Simulation summary

formula, symmetry, case, method, electronic DOS in a window of about ±0.4 eV centered on the Fermi energy [states/eV per atom], spin polarisation near the Fermi level [%], total magnetization of the cell [μ_B], max. atomic spin moment ms [μ_B]
Fe6PtPdNi4, P4mm, "silver substitutional on nickel (site 1 of 4), doped with 25% silver", r2SCAN, 0.698, -59.14, 20.78, 3.114